Computed values

Crystal; Space group; Case; Method; Remark; Result
monoclinic LaAuS2; P21/m, monoclinic; -; r²SCAN+rVV10; -; "pressure coefficient of the band gap dE_g/dP -105 meV/GPa; theoretical ∂E_g/∂(ln V) 3.14 eV; theoretical dE_g^dir/d ln V 1.36 eV; bulk modulus 30.0 GPa"
monoclinic GeVF5; C2/c, monoclinic; -; r²SCAN+U; -; "N_v at 300 K 3.7e+20 cm^-3; E(VB) − E(VB−1) in the spin channel of the valence-band maximum 0.03 eV; magnitude of the VBM offset between spin channels 1.14 eV"
monoclinic BaCuOsO6; C2, monoclinic; -; r2SCAN; -; theoretical band-gap energy 0.4 eV
HfTi2V; P4/mmm; -; r2SCAN; -; slowest magnon speed 27 km/s
triclinic C26H16CuN4O4; P-1, triclinic; -; r²SCAN+rVV10; -; "elastic constant C45 6.6 GPa; elastic constant C46 3.2 GPa; elastic constant C56 4.0 GPa"
tetragonal SrYGa2; P4/mmm, tetragonal; -; r2SCAN; metallic, and in good metals electrons carry most of the heat; "ratio of bulk to shear moduli (K/G) 1.78; longitudinal sound velocity 4.02 km/s; v_t 2.28 km/s; Debye velocity 2.54 km/s; Debye temp. 256 K; minimum lattice thermal conductivity 0.55 W/(m·K)"
tetragonal Ba2Ag3ZnSn4; P-4m2, tetragonal; -; r2SCAN; metallic, and in good metals electrons carry most of the heat; "ratio of bulk to shear moduli (K/G) 2.66; longitudinal sound velocity 3.37 km/s; v_t 1.69 km/s; Debye velocity 1.89 km/s; Debye temp. 189 K; minimum lattice thermal conductivity 0.42 W/(m·K)"
tetragonal Ca8AuSb5; I-4, tetragonal; 121Sb Mössbauer spectrum; r²SCAN+rVV10; -; site-averaged isomer shift δ_IS (rel. to InSb) 1.42 mm/s
ErLu2N3; P-3m1; -; r2SCAN; -; mean atomic volume 14 A^3/atom
trigonal Nb4Ge2CN; P-3m1, trigonal; -; r2SCAN; -; mean atomic volume 14 A^3/atom
rhombohedral DyMo6Se8; R-3, rhombohedral; -; r2SCAN; -; "mean Bader charge on dysprosium atoms 1.93 e; mean Bader charge on molybdenum atoms 0.82 e; mean Bader charge on selenium atoms -0.85 e"
trigonal HgCr2O7; P32, trigonal; -; r²SCAN+rVV10; -; "mean atoms-in-molecules (AIM) basin volume for Hg 19.1 Å3; mean atoms-in-molecules (AIM) basin volume for Cr 7.1 Å3; mean atoms-in-molecules (AIM) basin volume for O 14.8 Å3"